First-principles data

Within HSE, substitutional zirconium on the silicon site neighboring substitutional zirconium on the silicon site in quartz (SiO2) (P3221, no. 154) (net spin 0 μB at charge 0 and 1 μB at charge -1, in a metastable form at charge -1) (remark: the same atoms are lower as another defect; the pair isn't bound at some charges) is found to have a (0/1−) defect level above the top of the valence band of 7.53 eV and a (0/1−) defect level below the bottom of the conduction band of 0.29 eV.